Calculated properties

rev-vdW-DF2//r2SCAN+rVV10 predicts that the reaction HfCl4 → HfCl3* + Cl* at a full inhibitor layer of isopropanol (bound by iPrOH → C3H7O* + ½ H2; 3.4 per nm²), less one molecule per cell, on bare Cu(111) (1.48 nm² cell) (remark: not checked against measurements) has a reaction energy from the separated reactants to the adsorbed products of -0.52 eV.

rev-vdW-DF2//r2SCAN+rVV10 gives the reaction WF6 → WF5* + F* at a full inhibitor layer of butanethiol (bound by BuSH → C4H9S* + ½ H2; 6.1 per nm²), less one molecule per cell, on bare W(110) (1.48 nm² cell) (remark: not checked against measurements; the inhibitors move aside, over an unknown barrier; the reference layer relaxed to a lower form) a reaction energy from the separated reactants to the adsorbed products of -1.94 eV.

r2SCAN+rVV10 predicts that the reaction Mo(PhEt)(PhEt·H)* + H2 → Mo(PhEt·H)(H2)* + PhEt on amorphous Al₂O₃ surface with an OH density of 7.2 nm⁻² and chemisorbed O-Mo(PhEt)(PhEt·H)* formed when Mo(PhEt)2 reacts at O-H* with H transferred to one ethylbenzene ligand (2.22 nm² supercell) (remark: not checked against measurements; one patch of a glass that a learned potential made; the slab has a lower form) has a reaction energy from the separated reactants to the separated products of 2.18 eV.

optB88-vdW//r2SCAN+rVV10 predicts that the reaction [C8H17S]* + Ru(tmm)(CO)3 → [C8H17S]Ru(tmm)(CO)2* + CO (Ru(tmm)(CO)3 = tricarbonyl(trimethylenemethane)ruthenium) at a full inhibitor layer of 1-octanethiol (bound by OctSH → C8H17S* + ½ H2; 5.7 per nm²), less one molecule per cell, on bare Ru(0001) (1.57 nm² cell) (remark: not checked against measurements; the reference layer relaxed to a lower form) has a reaction energy from the separated reactants to the separated products of 0.64 eV.

rev-vdW-DF2//r2SCAN+rVV10 predicts that the reaction O-H* + MoO2Cl2 → O-MoO2Cl* + HCl at a full inhibitor layer of octylphosphonic acid (bound by OctPO3H2 + OH* → PC8H18O3* + H2O; 4.1 per nm²), less one molecule per cell, on amorphous SiO₂ with 4.1 OH/nm² (1.45 nm² supercell) (remark: not checked against measurements; one patch of a glass that a learned potential made; the reference layer relaxed to a lower form; the slab has a lower form) has a reaction energy from the separated reactants to the adsorbed products of -0.16 eV.

rev-vdW-DF2//r2SCAN+rVV10 predicts that the reaction MoCl5 → MoCl4* + Cl* at a full inhibitor layer of butylphosphonic acid (bound by BuPO3H2 → PC4H10O3* + H*; 2.8 per nm²) on wurtzite CoO(0001) with 5.7 bridging OH per nm² (a model of cobalt's native oxide) (1.40 nm² cell) (remark: not checked against measurements; a product has no bond to the surface, and might desorb; other bonds change too; this method nearly closes the oxide's gap) has a reaction energy from the separated reactants to the adsorbed products of -1.84 eV.

ωB97M-V//r2SCAN+rVV10 gives the reaction O-H* + Y(MeCp)3 → O-Y(MeCp)2* + MeCpH (Y(MeCp)3 = tris(methylcyclopentadienyl)yttrium) on amorphous HfO₂ with 6.7 OH/nm² (1.19 nm² supercell) (remark: not checked against measurements; one patch of a glass that a learned potential made; the gaseous product is hardly bound there) a reaction energy from the separated reactants to the adsorbed products of -1.32 eV.

rev-vdW-DF2//r2SCAN+rVV10 gives the reaction MoCl5 → MoCl4* + Cl* at a full inhibitor layer of pyridine (bound by pyridine → C5H4N* + ½ H2; 5.2 per nm²), less one molecule per cell, on bare c-TaN(100) (distorted) (1.54 nm² supercell) (remark: not checked against measurements; its electronic state is in doubt; the ideal slab's distortion is peculiar to this cell) a reaction energy from the separated reactants to the adsorbed products of -2.24 eV.

optB88-vdW//r2SCAN+rVV10 predicts that the reaction F* + MoCl5 → Cl* + MoFCl4 on TiN(111) surface with 1 ML of F at the lattice positions of the next N layer (0.93 nm² supercell) (remark: not checked against measurements) has a reaction energy from the separated reactants to the adsorbed products of -0.78 eV, a reaction energy from the separated reactants to the separated products of -0.04 eV and a desorption energy E_des of the gas-phase product of 0.74 eV.

rev-vdW-DF2//r2SCAN+rVV10 predicts that the reaction Mo(MeCp)(CO)2(NO) → Mo(CO)2(NO)* + MeCp* (Mo(MeCp)(CO)2(NO) = dicarbonyl(methylcyclopentadienyl)(nitrosyl)molybdenum) on amorphous WO3 with 4.1 OH per nm² (a model of tungsten's native oxide) (1.46 nm² cell) (remark: not checked against measurements; one patch of a glass that a learned potential made) has a reaction energy from the separated reactants to the adsorbed products of 0.47 eV.

rev-vdW-DF2//r2SCAN+rVV10 gives the reaction N-H* + HfCp(NMe2)3 → N-Hf(C5H5)(NMe2)2* + HNMe2 (HfCp(NMe2)3 = (cyclopentadienyl)tris(dimethylamido)hafnium) on amorphous Si3N4 with 4.3 NH2 and 4.3 NH per nm² (1.16 nm² cell) (remark: not checked against measurements; its edge-sharing tetrahedra may be unusually reactive; one patch of a glass that a learned potential made; the slab has a lower form) a reaction energy from the separated reactants to the adsorbed products of -0.76 eV, a reaction energy from the separated reactants to the separated products of -0.72 eV and a desorption energy E_des of the gas-phase product of 0.04 eV.

r2SCAN+rVV10 gives the reaction Mo(MeCp)(CO)2(NO) → Mo(CO)2(NO)* + MeCp* (Mo(MeCp)(CO)2(NO) = dicarbonyl(methylcyclopentadienyl)(nitrosyl)molybdenum) on amorphous MoO3 with 4.1 OH per nm² (a model of molybdenum's native oxide) (1.46 nm² cell) (remark: not checked against measurements; a structure isn't fully relaxed; one patch of a glass that a learned potential made; other bonds change too) a reaction energy from the separated reactants to the adsorbed products of -0.82 eV.

rev-vdW-DF2//r2SCAN+rVV10 gives the reaction MoF6 → MoF6* (between the inhibitors) at a full inhibitor layer of butanal (bound by butanal → C4H7O* + ½ H2; 5.9 per nm²), less one molecule per cell, on pristine Mo(110) (1.54 nm² supercell) (remark: not checked against measurements; other bonds change too) a reaction energy from the separated reactants to the adsorbed products of -2.02 eV.

rev-vdW-DF2//r2SCAN+rVV10 gives the reaction HfCp2Cl2 → Hf(C5H5)Cl2* + C5H5* (with further changes of bonds; HfCp2Cl2 = dichlorobis(cyclopentadienyl)hafnium) on amorphous-like RuO₂ layer on Ru(0001) with 3.8 surface OH per nm² (modelling Ru's native oxide) (1.57 nm² supercell) (remark: not checked against measurements; its electronic state is in doubt; one patch of a glass that a learned potential made; other bonds change too) a reaction energy from the separated reactants to the adsorbed products of -1.41 eV.

HSE06-D3(BJ)//r2SCAN+rVV10 gives the reaction MoH2(PhEt)* + H2 → MoH2(H2)* + PhEt on Si(100)-(2×1), with one H on each dimer atom, carrying the product of Mo(PhEt)2 → Mo(PhEt)* + PhEt (with further changes of bonds) (1.18 nm² cell) (remark: not checked against measurements; the precursor's own reaction is doubtful) an energy of the separated products relative to the separated reactants, with surface annealing of 2.53 eV.

r2SCAN+rVV10 predicts that the reaction Ru(EtCp)2 → Ru(EtCp)* + EtCp* (Ru(EtCp)2 = bis(ethylcyclopentadienyl)ruthenium) on hydroxylated wurtzite ZnO(0001), with 5.6 bridging OH per nm² (1.08 nm² cell) (remark: not checked against measurements; the polar slab has an unscreened field) has a reaction energy from the separated reactants to the adsorbed products of -0.74 eV.